Simulation summary

The (11-20) surface of ZnNbF6 in P312 (10.0 Å film) was studied in HSE06, where its electronic density of states near the Fermi level (within about 0.2 eV) equals 0.558 states/eV per atom. AlB2-type MgB2 in P6/mmm was studied in r2SCAN+rVV10, where its electronic density of states near the Fermi level (within about 0.2 eV) equals 0.218 states/eV per atom and its mean Fermi speed equals 8.750 10⁵ m/s. The (110) face of ScAg2Zn in P4mm, #99 (9.4 Å film) was studied in r2SCAN+D3(BJ), where its electronic density of states near the Fermi level (within about 0.2 eV) equals 0.616 states/eV per atom. The (0001) face of Pt3Al2 in P63/mmc, #194 (13.0 Å film) was studied in r2SCAN+SOC, where its electronic density of states near the Fermi level (within about 0.2 eV) equals 0.349 states/eV per atom. Within HSE06, Ir2CoZn in I-4m2 is found to have an electronic density of states near the Fermi level (within about 0.2 eV) of 0.588 states/eV per atom and a mean Fermi speed of 4.062 10⁵ m/s. Within HSE06, Pt2Ni5 in C2/m, #12 is found to have an electronic density of states near the Fermi level (within about 0.2 eV) of 0.309 states/eV per atom, a spin polarization around the Fermi energy of -27.53 % and a highest spin moment of any atom of 1.144 μ_B. The (100) face of Ba2IrO4 in I4/mmm, #139 (8.0 Å film) was studied in r2SCAN, where its electronic density of states near the Fermi level (within about 0.2 eV) equals 0.722 states/eV per atom. The (100) face of AuSn4Sb2 in C2/m, #12 (5.9 Å film) was studied in r2SCAN, where its electronic density of states near the Fermi level (within about 0.2 eV) equals 0.234 states/eV per atom. The (10-10) face of WRh3 in P63/mmc, #194 (14.1 Å film) was studied in r2SCAN+SOC, where its electronic density of states near the Fermi level (within about 0.2 eV) equals 0.816 states/eV per atom. Within r2SCAN+SOC, RhIn2 in Fm-3m, #225 is found to have an electronic density of states near the Fermi level (within about 0.2 eV) of 0.495 states/eV per atom and a mean Fermi speed of 8.754 10⁵ m/s. Within PBEsol, a (100)-oriented film of CaPtAl (about 7 Å thick, with Sn for the outermost Al) is found to have an electronic density of states near the Fermi level (within about 0.2 eV) of 0.470 states/eV per atom. The (100) face of Nb2TiMoC4 in I-4m2, #119 (8.8 Å film) was studied in HSE06, where its electronic density of states near the Fermi level (within about 0.2 eV) equals 0.372 states/eV per atom. The (001) surface of NpS in Fm-3m (8.1 Å film) was studied in PBEsol, where its electronic density of states near the Fermi level (within about 0.2 eV) equals 3.444 states/eV per atom, its spin polarization around the Fermi energy equals 88.73 % and its highest spin moment of any atom equals 3.417 μ_B. Within OFR2, Ag2MoBr6 in R-3 is found to have an electronic density of states near the Fermi level (within about 0.2 eV) of 0.554 states/eV per atom, a spin polarization around the Fermi energy of 97.89 % and a highest spin moment of any atom of 1.934 μ_B. Within r2SCAN+SOC, a 2D sheet of HfTa2TiSe8 in Cm, #8 (2 layers) is found to have an electronic density of states near the Fermi level (within about 0.2 eV) of 0.444 states/eV per atom. Within PBEsol, the (110) face of MgZrRuRh in F-43m, #216 (8.9 Å film) is found to have an electronic density of states near the Fermi level (within about 0.2 eV) of 0.747 states/eV per atom.